Calculated properties

Q: What does HSE06+D3 give for Zn₂MnO₃ [Cmc2₁]?
A: The maximum local moment m_max is 4.03 μB, the μ_0M_s is 0.00 T and the FM stabilisation energy against the most favourable competing order is -43 meV per magnetic atom.

Q: What does r2SCAN give for Li₂PdPtBe₄ [P4/mmm]?
A: The formation enthalpy is -0.4 eV atom⁻¹.

Q: What does r²SCAN+rVV10 give for GaAsSe [R3̄m]?
A: The calculated E_gap is 0.6 eV.

Task: estimate the the Bethe-Salpeter equation for an X-ray absorption spectrum (on r²SCAN's bands) result for Cs₂LiAlCl₆ [P3̄m1].
Answer: X-ray absorption cross section at the first maximum of the lithium K edge from the Bethe–Salpeter equation 18.8 Mb

Task: estimate the r2SCAN result for TlAlP₂ [I4̄2d].
Answer: magnetic moment per atom 0.0 μ_B/atom

Q: What does r²SCAN+rVV10 give for Nb₅Sn₂Te₂(101̄) surface [C2/m]?
A: The E_surf is 0.8 J/m².

Task: estimate the r2SCAN result for SrIr₂As₂ [P4/nmm].
Answer: modulus of rigidity (G) 57 GPa and Young modulus 150 GPa

Task: estimate the PBEsol result for ErHgTl [P6₃mc].
Answer: phonon-limited resistivity along the most conductive direction at 300 K 27.80 uOhm cm, electrical resistivity anisotropy ratio (max/min) 3.08, phonon contribution to the electrical resistivity at 77 K (Ziman formula) 8.20 uOhm cm, phonon-limited TCR at 300 K 0.339 % per K, Drude scattering time τ at 300 K 23.5 fs and ħω_p (PBEsol) 2.41 eV

Q: What does strained cells' levels (r²SCAN, without spin-orbit coupling) give for CsPbP [P6₃mc] (temperature: 600, bands: hse06, carriers: holes, doping: 19)?
A: The deformation potential E_def of the valence band is 0.6 eV.

Task: estimate the Boltzmann equation in the hybrid HSE06 result for CaNiSi₂O₆ [C2/c] (temperature: 300) (remark: without scattering by spins).
Answer: HSE06-BTE ⟨κl⟩ at 300 K 7.01 W/m·K, lattice thermal conductivity along the least conductive direction at 300 K (BTE, HSE06) 5.36 W/m·K and highest-to-lowest directional ratio of lattice thermal conductivity κl at 300 K obtained by solving the BTE with HSE06 1.83

Task: estimate the r2SCAN result for the (210) surface of MgAgAs [F-43m] (remark: perhaps lowered by a distortion).
Answer: E_surf 0.5 J/m²

Task: estimate the r²SCAN+U result for KTlTi₂V₂O₁₀ [Pna2₁].
Answer: modulus of rigidity (G) 35 GPa and Young modulus 88 GPa